Computed values

Compound & Symmetry & System & Functional & Result \\
\hline
NbRu$_{2}$Ni & P4/mmm, No. 123 & $\mathrm{Ta_{Nb}}$ center, 1/8 substitution & r²SCAN+SOC & density of states within about 0.4 eV of the Fermi level 0.778 states/eV per atom \\
CaScAu$_{4}$Al$_{2}$ & R$\bar{3}$m, No. 166 & neutral $\mathrm{V_{Ca}}$ center, 32-atom supercell & HSE06 & density of states within about 0.4 eV of the Fermi level 0.376 states/eV per atom \\
Au$_{4}$InSn$_{2}$ & Pbam, No. 55 & - & HSE03 & density of states within about 0.4 eV of the Fermi level 0.312 states/eV per atom \\
Ta$_{3}$WS$_{7}$Se & Cm, No. 8 & neutral $\mathrm{N_{i}}$ center, 36-atom supercell & HSE06 & density of states within about 0.4 eV of the Fermi level 0.354 states/eV per atom \\
IrPtGe & F$\bar{4}$3m, No. 216 & $\mathrm{Ni_{Pt}}$ center, 1/8 substitution & vdW-DF-cx & density of states within about 0.4 eV of the Fermi level 0.358 states/eV per atom \\
Sn$_{5}$Ge$_{7}$ & Cm, No. 8 & $\mathrm{Tl_{Sn}}$ center (site 2 of 5), 1/10 substitution & SCAN+rVV10 & density of states within about 0.4 eV of the Fermi level 0.149 states/eV per atom \\
Mo$_{2}$CoNiSi$_{2}$ & R3m, No. 160 & $\mathrm{Sn_{Si}}$ center (4-fold site), 1/8 substitution & PBEsol & density of states within about 0.4 eV of the Fermi level 0.946 states/eV per atom \\
La4NP2Bi & Cmcm & - & r²SCAN+SOC & density of states within about 0.4 eV of the Fermi level 0.199 states/eV per atom \\
Sc$_{3}$Te$_{4}$ & Cmmm, No. 65 & $\mathrm{La_{Sc}}$ center (site 1 of 2), 1/12 substitution & PBEsol & density of states within about 0.4 eV of the Fermi level 0.378 states/eV per atom \\
Ir$_{5}$Co$_{3}$ & Cmmm, No. 65 & $\mathrm{Al_{Co}}$ center (next to 4 Co and 8 Ir), 1/12 substitution & r²SCAN+rVV10 & density of states within about 0.4 eV of the Fermi level 1.074 states/eV per atom; spin polarisation near the Fermi level -9.96 %; net spin moment of the cell 26.62 μB; largest spin moment on one atom 2.010 μB \\
MnFe5Pd2 & Pmmm & neutral Fe vacancy (next to 10 Fe and 4 Pd), 32-atom cell & r²SCAN & density of states within about 0.4 eV of the Fermi level 0.673 states/eV per atom; spin polarisation near the Fermi level -60.25 %; net spin moment of the cell 74.66 μB; largest spin moment on one atom 3.908 μB \\
TiAu$_{2}$ & I4/mmm, No. 139 & $\mathrm{Mg_{Au}}$ center, 10% Mg substitution & PBEsol & density of states within about 0.4 eV of the Fermi level 0.827 states/eV per atom; spin polarisation near the Fermi level 27.68 %; net spin moment of the cell 2.564 μB; largest spin moment on one atom 0.585 μB \\